Calculated properties

crystal	symmetry	method	net spin moment [μB per atom]
3C-silicon carbide	-	r2SCAN+rVV10	0.0
hexagonal BeNi₂V	P6₃/mmc	DFT (PBEsol)	0.0
tetragonal BVO (BiVO₄)	I4₁/acd	DFT (PBEsol)	0.0
KBiO3	Pn-3	r2SCAN+rVV10	0.0
trigonal Y₄As₂S₃	P3̄m1	r2SCAN+rVV10	0.0
orthorhombic Ti₃Ba₂O₈	Cmmm	r2SCAN meta-GGA	0.0
Bi12TeO20	I23	DFT (PBEsol)	0.0
trigonal zinc selenide (ZnSe)	P3̄m1	r2SCAN+rVV10	0.0
orthorhombic B₁₁C₁₂N₉	Fmm2	r2SCAN meta-GGA	0.0
In4TeSe5	P2	r2SCAN+rVV10	0.0
rhombohedral molybdenum(VI) oxide (MoO₃)	R3̄	r2SCAN meta-GGA	0.0
monoclinic Re₃WON₇H₄	Pm	r2SCAN meta-GGA	0.0